Simulation summary

Compound  Symmetry  Case  Method  Remark  Result  observed
trigonal As2Hg  P-3m1  nonmagnetic calculation  r2SCAN+rVV10  -  volume 26.9 Å³ per atom  -
orthorhombic In4IrLa(010)  Cmcm  -  r2SCAN  -  adsorption energy of whole N2 in r2SCAN -0.33 eV  -
β1-InMg3(10-14)  -  -  r2SCAN  -  work function 3.83 eV  -
triclinic Bi2Br7Cs  P-1  gap: HSE06  the Bethe-Salpeter equation (on r2SCAN's bands, from HSE06's gap)  -  photon energy of the first bright exciton (counted from HSE06's gap) 3.12 eV  -
orthorhombic As3NaNi5  Cmcm  -  r2SCAN  -  calculated band gap 0.00 eV  -
triclinic Gd7Ni8O16Ti  P-1  -  HSE06  the magnetic order is undecided  largest atomic moment 6.87 μB; magnetisation 1.01 T; lead of parallel spins over the best other order -4 meV per magnetic atom  -
CaAl2O4  P21/c  -  r2SCAN+rVV10  -  formation energy -3.35 eV per atom  formation enthalpy = -2327 kJ/mol (298 K)
rhombohedral Be17Ta2  R-3m  -  r2SCAN  -  volume 8.8 Å³ per atom  -
rutile MoO2  P42/mnm  neutral Mo vacancy, Mo-rich  r2SCAN+U  -  formation energy 5.02 eV  -
gamma-MoC  P-6m2  -  r2SCAN+rVV10  -  calculated band gap 0.00 eV  MoC (NaCl type, Fm-3m): band gap = 0 eV (a metal, no gap)
LiNbO3-type zinc metastannate  R3c  -  r2SCANh  -  volume 11.1 Å³ per atom  -
triclinic Bi15PdS48Sc16(1-10)  P1  -  r2SCAN  may be polar  surface energy 0.39 J/m²  -